DFT results

| crystal | symmetry | system | functional | bulk modulus B [GPa] | experimental value |
|---|---|---|---|---|---|
| GeO2 | Pa-3 | with the lattice vectors of RuO2 | PET-OMat-S (machine-learned potential) | 161 | unstrained GeO2 (amorphous): bulk modulus = 23.9 GPa |
| Hg2SSe | P-4m2 | - | r²SCAN+D3(BJ)-ATM | 56 | - |